Formula  Space group  System  Method  Remark  Average lateral strain [%]
NaFe2O3  P-3m1  uniaxial strain ∥ [1-100]: -0.75%  GGA-PBE  not the ground state  0.227
Ge3N4  P31c  +1.2% uniaxial strain along [0001]  GGA-PBEsol  -  -0.297
Ta3Mo3N4  P4mm  uniaxial strain ∥ [110]: +1%  GGA-PBE  -  -0.222
Pb4SnSe5  I4/mmm  uniaxial strain ∥ [001]: +1.6%  GGA-PBE  -  -0.148
ZrTa5C6  P-3m1  +2% uniaxial strain along [11-20]  r²SCAN  -  -0.458
2H-LiNbS2  P63/mmc  uniaxial strain ∥ [11-20]: -1.2%  GGA-PBEsol  -  0.275
SnSi4C5  P3m1  uniaxial strain ∥ [0001]: -1%  GGA-PBEsol  -  0.123
TiSn2S2Se4  P3m1  uniaxial strain ∥ [11-20]: +1%  PBE+D3(BJ)  -  -0.272
CrTi4NbN6  P-3m1  -0.5% uniaxial strain along [0001]  GGA-PBEsol  -  0.147
hexagonal Gd2O3  P-3m1  uniaxial strain ∥ [0001]: +0.8%  GGA-PBE  -  -0.199
LiLaBi2  P4/nmm  uniaxial strain ∥ [110]: -1.5%  r²SCAN  -  0.489
Li2TaNbO6  R-3  -1.5% uniaxial strain along [11-20]  GGA-PBE  -  0.332
trigonal Se  -  uniaxial strain ∥ [11-20]: -1.5%  PBE+D3(BJ)  -  0.346
CuGaS2  P4/mmm  uniaxial strain ∥ [001]: -1.6%  PBE+D3(BJ)  -  0.362
YScO3  P63/mmc  uniaxial strain ∥ [1-100]: +1.6%  GGA-PBE  -  -0.529
CoAgAl  I4mm  uniaxial strain ∥ [001]: -1.6%  GGA-PBE  -  0.602
CdSnP2  R3m  uniaxial strain ∥ [1-100]: -0.8%  GGA-PBEsol  -  0.299
Nb2MoN3  P-6m2  uniaxial strain ∥ [1-100]: -1.5%  r²SCAN  -  0.384
InGaS2  P-6m2  -3.6% uniaxial strain along [0001]  PBE+D3(BJ)  -  0.488
phase III KNO3  -  uniaxial strain ∥ [1-100]: +1%  GGA-PBE  -  -0.377
In2CO  R-3m  uniaxial strain ∥ [0001]: -1.6%  GGA-PBE  -  0.351
Si3Ge2Sn  P3m1  uniaxial strain ∥ [0001]: +1%  GGA-PBE  -  -0.190
LuSnPBr  R3m  uniaxial strain ∥ [0001]: +0.75%  rVV10  -  -0.115
InAlP2  P-4m2  -1% uniaxial strain along [110]  GGA-PBE  -  0.345
NiAl2  P-3m1  -2.4% uniaxial strain along [0001]  GGA-PBEsol  -  0.601
Ba2HfO4  I4/mmm  -3% uniaxial strain along [001]  GGA-PBEsol  -  0.749
Au2WS4  P-42m  uniaxial strain ∥ [110]: +1.5%  PBE+D3(BJ)  -  -0.546
ferroelectric LiTaO3  R3c  uniaxial strain ∥ [11-20]: +1%  GGA-PBEsol  -  -0.193
AgLiTaNbO6  R3  uniaxial strain ∥ [0001]: +2%  GGA-PBE  -  -0.488
Cu2In2Se3S  C2  uniaxial strain ∥ [010]: -0.8%  GGA-PBE  doubtful  0.341
Mo2S3Se  P3m1  uniaxial strain ∥ [11-20]: +0.5%  PBE+D3(BJ)  -  -0.092